r²SCAN gives hexagonal tantalum mononitride (TaN) in P-6m2, no. 187 (WC structure, uniaxial tensile stress along [0001] superimposed on a constant 4 GPa hydrostatic pressure, stress and strain measured from the pressurized state) (remark: past the first instability in r2SCAN) a transverse strain (perpendicular to the load and to [2-1-10], at 32.5% tensile strain) of -2.2 %, a transverse strain (perpendicular to the load and to [2-1-10], at 35% tensile strain) of -2.2 % and a transverse strain (perpendicular to the load and to [2-1-10], at 37.5% tensile strain) of -2.4 %. RPBE//rev-vdW-DF2 gives the reaction Ir(C2H4)2Cp(g) + 5/2 HCHO(g) → Ir(s) + 9/2 C2H4(g) + 5/2 CO(g) (remark: this method missed its lab check, putting depositions too far uphill) an electronic reaction energy of 0.10 eV, a reaction free energy with each gas at 1 bar (200 °C) of -2.78 eV, a reaction free energy with each gas at 1 bar (300 °C) of -3.34 eV and a reaction free energy with each gas at 1 bar (400 °C) of -3.89 eV. transition-state theory on rev-vdW-DF2//r²SCAN+rVV10 gives (cyclopentadienyl)tris(dimethylamido)hafnium adsorbed on a full inhibitor layer of pyrrole (bound by pyrrole → C4H4N* + ½ H2; 4.0 per nm²) on pristine Cu(111) (1.48 nm² periodic slab model) (remark: not checked against measurements; with estimated vibrations) a Arrhenius activation energy of molecular desorption (250 °C) of 0.71 eV, a log10 of the rate constant of molecular desorption in s⁻¹ (150 °C) of 10.6 and a log10 of the rate constant of molecular desorption in s⁻¹ (250 °C) of 12.3. ωB97X-D3(BJ) predicts that gaseous AlH3(SMe2)⁺ (doublet, cation of: (dimethyl sulfide)trihydridoaluminium) has a highest Hirshfeld spin population on one lone H on the central Al of 0.32 and a Hirshfeld spin population on the dimethyl sulfide ligand of 0.03. r²SCAN+rVV10//rev-vdW-DF2 predicts that the reaction Ru(chd)* + O* → Ru(cyclo[CH2CHCHCHCHCH])* + OH* on Ru(10-11) (chd: 1,3-cyclohexadiene) (remark: this method puts whole depositions too far uphill) has a reaction energy (each species adsorbed separately) of -0.18 eV. r²SCAN gives an O atom (bonded to 3 In; 3.83 Å from the defect) (the higher in coupling of 2 such) at an O vacancy (charge +2; the missing O was bonded to 3 In; nearest metals In at 2.4 Å, In at 2.6 Å, In at 2.8 Å, In at 3.8 Å and In at 3.9 Å) in In2O3 in the amorphous state (remark: such values missed their lab check; a learned potential made the glass) a quadrupole coupling C_Q of ¹⁷O of 5.45 MHz and a field-gradient asymmetry η of 0.32. r²SCAN+rVV10 predicts that a wurtzite AlN (10-10) slab model (space group P63mc, 6 cation layers, no substrate) (2 adsorbed HF per face in a 2×1 cell (31 Å²)) (remark: not checked against measurements) has a mean cation Bader charge in cation layer 1 (counted from the surface, mean of both faces) of 2.43 e, a mean cation Bader charge in cation layer 2 (counted from the surface, mean of both faces) of 2.42 e and a mean cation Bader charge in cation layer 3 (counted from the surface, mean of both faces) of 2.42 e. optB88-vdW//rev-vdW-DF2 predicts that N adlayer on the Mo(111) surface (periodic surface cell of 1.2 square nanometres) (remark: the surface itself rearranges) has a mean formation energy per adsorbate (20.8 per nm², against N2(g)) of -0.73 eV. optB88-vdW//rev-vdW-DF2 predicts that the reaction AlH(Cp)* → AlH* + (Cp)* on Al/Rh-terminated RhAl(110) (remark: this method puts whole depositions too far uphill) has a reaction energy (each species adsorbed separately) of 0.00 eV. optB88-vdW on rev-vdW-DF2 geometries predicts that an ordered monolayer of the sulfonic acid C8H18O3S (R-SO3H → RSO3* + H*, R = octyl, H* on a surface anion) on bare monoclinic ZrO2(-111) substrate (2.25 molecules/nm², 1 per cell) (remark: not checked against measurements) has a reaction energy per molecule (from the uncoated surface and the gas, negative if favourable) of -3.92 eV. scalar-relativistic ωB97M-V predicts that an isolated pair of neutral Xe and W atoms (lowest electronic state found, relative to the separate atoms) (remark: not checked against measurements; lacks spin-orbit coupling, which matters here) has an interaction energy (3.25 Å apart) of 0.049 eV. PBEsol + non-self-consistent spin-orbit coupling on rescaled r²SCAN geometries predicts that a free-standing 1.06 nm diameter [0001] nanowire of WC in P-6m2 (24 atoms per repeat, as W12C12, 300 K, current along the wire) (remark: not checked against measurements; functionals differ widely on its moments) has a ballistic conductance (Fermi level shifted by -0.2 eV) of 9.13 G₀, a ballistic conductance (Fermi level shifted by -0.1 eV) of 8.72 G₀, a ballistic conductance (Fermi level shifted by +0.1 eV) of 9.98 G₀ and a ballistic conductance (Fermi level shifted by +0.2 eV) of 9.50 G₀.